r²SCAN gives ZrSi3 [Cmcm] (no spin) a density of 4.29 g/cm³, a cohesive energy of 5.22 eV/atom and a states at Fermi level of 0.412 per eV per atom.
r²SCAN gives Pd5CaC3 [P-3, trigonal] a density of 8.13 g/cm³, an energy above competing phases of 63 meV/atom, a cohesive energy of 5.24 eV/atom and a states at Fermi level of 0.60 per eV per atom.
r2SCAN+rVV10 gives CrAlO4F [P212121, orthorhombic] a density of 2.95 g/cm³, an energy above competing phases of -23 meV/atom and a cohesive energy of 5.37 eV/atom.
r2SCAN+U predicts that Ni3HfO5 [P21/c] has a density of 7.71 g/cm³ and an energy above competing phases of 38 meV/atom.
r2SCAN+U gives CoWO6B [P21/m, monoclinic] a density of 4.57 g/cm³.
r²SCAN gives FeCoBa4N4 [Pnma, orthorhombic] a density of 5.54 g/cm³, an energy above competing phases of 80 meV/atom and a cohesive energy of 4.27 eV/atom.
r²SCAN predicts that ordered CaSn0.5Si0.5Te3 [C2/m, monoclinic] has a density of 4.85 g/cm³, an energy above competing phases of 61 meV/atom, a cohesive energy of 3.38 eV/atom and a states at Fermi level of 0.20 per eV per atom.
r2SCAN+rVV10 predicts that ZrY2N2S2 [Pnma, orthorhombic] has a density of 4.59 g/cm³, an energy above competing phases of 14 meV/atom and a cohesive energy of 6.52 eV/atom.